Calculated properties

According to PET-MAD-S 1.6 (machine-learned potential), Nb4W2Si3Ge (space group Cm) has a v_t (polycrystal) of 3.356 km/s and a θ_D^el of 446.4 K.

According to HSE06, trigonal Ni2AuIn2 (space group P3m1) (at 8 GPa) has a volume of 15.9 Å³ per atom.

At the PBEsol level, cubic Na4Ta3NbO12 (space group Im-3m) shows a volume of 12.2 Å³ per atom.

At the SevenNet-0 (machine-learned potential) level, rhombohedral LuInSe2 (space group R-3m) shows a shear modulus (VRH average) of 22.12 GPa, a Hill Young's modulus E_H of 56.63 GPa, a c11 of 74.78 GPa, a c12 of 22.37 GPa, a c13 of 28.45 GPa and a c33 of 78.96 GPa.

At the LDA level, monoclinic LiC2S2 (space group C2/m) shows an E_f of -0.09 eV atom⁻¹.

According to HSE06, orthorhombic HgSnAs2 (space group Pmn21) has a calculated band gap E_g of 0.00 eV.

According to B1WC, trigonal Ba3Mg2Cu2As4 (space group P-3m1) has a calculated minimum direct band gap of 1.309 eV.

At the PBEsol level, monoclinic SbTeSe3 (space group P21/m) (at 1.5 GPa) (remark: doubtful: the cell's symmetry or starting geometry may have kept it from a lower structure) shows a reflectance R at λ = 589 nm of 52.15 %, a refractive index at a wavelength of 589 nm of 3.589, an optical extinction coefficient at a wavelength of 589 nm of 2.990, a refractive index at a wavelength of 193 nm of 1.062 and an optical extinction coefficient at a wavelength of 193 nm of 1.709.

At the HSE06 level, Sr2GaSiAs (space group P21/m) shows a calculated band gap E_g of 0.37 eV.

At the r2SCAN level, cubic Laves phase HoAl2 (remark: not the ground state) shows a volume of 19.8 Å³ per atom.

According to LDA, monoclinic SrBi2O4 (space group C2/m) (at 2 GPa) has an electron band mass of 0.43 m₀.

At the SevenNet-l3i5 (machine-learned potential) level, monoclinic ordered BaSi0.25Ge0.75 (space group Cm) shows a volume of 33.9 Å³ per atom.

At the r2SCAN level, monoclinic MgCd2Te3 (space group Cm) (Cm order) shows an E_f of -0.73 eV atom⁻¹.

According to HSE06, MnIrZn4 (space group Immm) (remark: not the ground state) has an E_f of -0.24 eV atom⁻¹.

At the rev-vdW-DF2 level, trigonal VSn3Se8 (space group P-3m1) (-2.25% biaxial strain in the (0001) plane, other dimensions held) shows an avg. NN distance r_NN of 2.664 angstrom, a shortest Sn–neighbor distance in the first coordination shell of 2.700 angstrom and a maximum first-shell Sn–neighbour separation r_max of 2.701 angstrom.

At the MACE-MPA-0 (machine-learned potential) level, cubic Ti7FeN2 (space group Fm-3m) (remark: not the ground state) shows a shear modulus (VRH average) of 66.49 GPa, a Hill Young's modulus E_H of 173.9 GPa, a c11 of 232.3 GPa, a c12 of 109.7 GPa, a c44 of 70.20 GPa and a Poisson's ratio (Voigt–Reuss–Hill average) of 0.307.

At the mBEEF level, trigonal V2Pt2Se5Te3 (space group P3m1) (spins alternating (0001) planes) shows a N(E) within ~0.4 eV of E_F of 0.510 states/eV per atom and a highest spin moment of any atom of 1.959 μB.

According to PBEsol, monoclinic BiO2 (bismuth dioxide) (space group C2/c) (+3% biaxial strain in the (001) plane, other dimensions held) has an electron band mass of 0.70 m₀.

At the PET-MAD-S 1.6 (machine-learned potential) level, trigonal Ga2AlN2P (space group P3m1) shows an E_f of -0.60 eV atom⁻¹.

According to B1WC, trigonal Ba2CN2H2 (space group P-3m1) has a lowest zone-center optical phonon frequency (negative if imaginary) of 48.61 1/cm.

At the AM05 level, rhombohedral Hf3VO8 (space group R-3m) (remark: doubtful: it includes the strain energy of another functional's geometry) shows an E_f of -3.16 eV atom⁻¹.

At the HSE06 level, tetragonal Tl2Li2SeTe (space group P4mm) shows a ρ_calc of 6.561 g/cm³, an avg. NN distance r_NN of 2.917 angstrom, a unit cell dimension a of 4.575 angstrom, a length of lattice vector c of 7.607 angstrom and a mean distance between the Tl site and its first-shell neighbors of 3.582 angstrom.

According to PBEsol+DMFT, tetragonal ZrTaCoSi2 (space group I-4m2) has a largest lasting magnetic moment of any d shell in the paramagnetic regime of 0.648 μB, a maximum instantaneous local moment of a d shell of 1.527 μB and a m*/m_band of 1.518.

According to PBEsol, tetragonal TiCu2Ga5 (space group I4/mmm) has a N(E) within ~0.2 eV of E_F of 0.292 states/eV per atom.